Computed values

bare Ir(111), N atom (in C6H18HfN3; bonded to 2 C and Hf) of the adsorbed product of the step Hf(NMe2)4 → Hf(NMe2)3* + NMe2*, coverage 0.98 per nm²; RPBE ΔSCF on r²SCAN+rVV10 geometries (remark: not checked against measurements; the product may have lower forms; the hole is probably overscreened in this small cell); ΔBE(N 1s) vs. N bonded to 2 C and Hf in Hf(NMe2)4(g) after adding Φ of the adsorbate-free surface: 0.45 eV
alpha-quartz O₂Si [P3₂21], nitrogen interstitial, charge -1, atom: N with 1 O at 1.46 Å and 2 Si at 1.70 Å, part of the defect; HSE06 ΔSCF on r²SCAN geometries (remark: such values missed their lab check); N 1s core-level shift with respect to N_O in the -1 charge state: 3.55 eV
β-N₄Si₃, silicon-site rhenium, charge -1, atom: N with 2 Si at 1.66 to 1.67 Å and 1 Re at 1.99 Å, 2.0 Å from the defect; r²SCAN ΔSCF (remark: such values missed their lab check); N 1s XPS chemical shift vs. the equivalent site in the defect-free crystal: -1.58 eV; ΔE_B(N 1s) relative to the perfect-crystal N site average: -1.48 eV; initial-state N 1s binding-energy shift with respect to the corresponding site in the pristine crystal: -1.26 eV; ΔE_B(N 1s) due to final-state effects (vs. the same site in the pristine host): -0.32 eV
clean NiSi(010) surface (indexed in Pnma with b as the shortest axis), N atom (bonded to 3 C and Al) of intact adsorbed AlH3(NMe3), adsorbed at a surface density of 0.89 × 10¹⁴ per cm²; r²SCAN ΔSCF on r²SCAN+rVV10 geometries (remark: not checked against measurements; the thin slab distorts; the surface is metastable, as it has a lower form; at best metastable, as a reacted form is lower; the hole is probably overscreened in this small cell); core-level N 1s binding-energy shift (relative to N bonded to 3 C and Al in gaseous AlH3(NMe3), after adding the adsorbate-free surface's work function): 0.28 eV; final-state (screening) part of the N 1s shift (relative to N bonded to 3 C and Al in gaseous AlH3(NMe3), after adding the adsorbate-free surface's work function): -1.78 eV
bare Si(100), with buckled dimers (p(2×2)), N atom (in C2H6N; bonded to 2 C, and to Si of the surface) of reacted Sn(NMe2)4 (split into C6H18N3Sn (on Si) and C2H6N (on Si)), coverage 0.85 per nm²; r²SCAN ΔSCF on r²SCAN+rVV10 geometries (remark: not checked against measurements; other products may be lower); ΔBE(N 1s) relative to N bound to 2 C and Sn in TDMASn vapor: 0.12 eV; initial-state N 1s binding-energy shift vs. N bound to 2 C and Sn in gas-phase TDMASn: 1.54 eV; final-state (screening) part of the N 1s shift (relative to N bonded to 2 C and Sn in gaseous Sn(NMe2)4): -1.42 eV
4H-SiC(0001) surface functionalized with one OH at each top-layer Si site, N atom (in C8H25HfN4; bonded to H, 2 C and Hf; donating 2 H bonds to O) of reacted Hf(NMe2)4 (turned into C8H25HfN4 (with H from the slab, on O)), adsorbed at a surface density of 1.02 × 10¹⁴ per cm²; HSE06 ΔSCF on r²SCAN+rVV10 geometries (remark: not checked against measurements; an idealized termination; other products may be lower); N 1s binding energy minus that of N bonded to 2 C and one Hf in Hf(NMe2)4 gas: 2.08 eV
bare Mo(110), N atom (bonded to H, N and C, and to Mo of the surface) of intact adsorbed 1,2,4-triazole, coverage 0.89 per nm²; PBEsol ΔSCF on r²SCAN+rVV10 geometries (remark: not checked against measurements); core-level N 1s binding-energy shift (relative to N bonded to H, C and N in gaseous triazole, after adding the adsorbate-free surface's work function): -2.38 eV
0.25 ML O(hcp)/Ru(0001)-(2×2), N atom (in H3N2; bonded to H and N, and to 2 Ru of the surface) of the adsorbed product of the step N2H4 → NHNH2* + H* (N2H4 dissociates at a bond to H), adsorbed at a surface density of 0.99 × 10¹⁴ per cm²; r²SCAN ΔSCF on r²SCAN+rVV10 geometries (remark: not checked against measurements; the product may have lower forms); N 1s core-level shift relative to N bonded to 2 H and one N in gas-phase N₂H₄ after adding the work function of the adsorbate-free surface: -1.43 eV; nitrogen 1s binding energy shift excluding final-state relaxation (measured from N with 2 H and one N as bonded neighbours in N₂H₄ vapour, aligned to the vacuum level by adding the adsorbate-free work function): 2.93 eV; screening contribution to the N 1s binding energy shift with respect to N bound to 2 H and N in gaseous N₂H₄ (adsorbate-free surface work function added): -4.36 eV